r²SCAN gives orthorhombic Pd2PtSe in Cmcm an E_f of -0.15 eV per atom.
r²SCAN gives orthorhombic VRu5Ir2 in Amm2 an E_f of -0.21 eV per atom.
r²SCAN predicts that orthorhombic Sr4PtO6 in Cmce has an E_f of -2.45 eV per atom.
r²SCAN predicts that tetragonal K8Bi3Pa5O24 in P4/m has an E_f of -2.60 eV per atom.
r²SCAN predicts that orthorhombic Cu2SnSeS2 in Cmc2_1 has an E_f of -0.39 eV per atom.
r²SCAN gives orthorhombic TiSn2O6 in Pbcn an E_f of -2.33 eV per atom.
r²SCAN gives Tm2YSiO5N in Cmc21 an E_f of -3.42 eV per atom.
r²SCAN+rVV10 predicts that TlAlHf2O7 in Cmcm has an E_f of -2.98 eV per atom.
r²SCAN+rVV10 gives tetragonal AgMg2AlSe4 in I-42m an E_f of -1.08 eV per atom.
r²SCAN predicts that triclinic Li2Sr2GaAlN4 in P-1 has an E_f of -0.90 eV per atom.
r²SCAN+rVV10 predicts that monoclinic ZnBe2Te3 in Cc has an E_f of -0.48 eV per atom.
r²SCAN predicts that monoclinic LiBiW2O8 in P2/c has an E_f of -2.17 eV per atom.
r²SCAN gives monoclinic Li2Ca6Mg3ZrS12 in C2/m an E_f of -2.05 eV per atom.
r²SCAN gives orthorhombic UHf3C4 in Pmmm an E_f of -0.86 eV per atom.
r²SCAN+rVV10 predicts that HgNb2S4 in R-3m has an E_f of -1.05 eV per atom.
HSEsol predicts that Cs2AgInCl6 double perovskite in Fm-3m has an E_f of -1.56 eV per atom.
r²SCAN+rVV10 gives Sr3IrO6 in P21/c an E_f of -2.34 eV per atom.
r²SCAN+U gives trigonal MgMn2O3 in P-3m1 an E_f of -2.31 eV per atom.
optB86b-vdW predicts that GaSiS in R-3m has an E_f of -0.43 eV per atom.
r²SCAN+rVV10 predicts that monoclinic ThAs3N in P2_1/m has an E_f of -0.86 eV per atom.
HSE06 gives orthorhombic Ba3SnO4 in Pmn2_1 an E_f of -2.26 eV per atom.
r²SCAN gives tetragonal BaIrGe3 in I4mm an E_f of -0.56 eV per atom.
HSE06 predicts that orthorhombic SrSc2O4 (strontium scandate) in Cmcm has an E_f of -3.45 eV per atom.
r²SCAN+rVV10 gives monoclinic ScSbSe3 in C2/c an E_f of -1.11 eV per atom.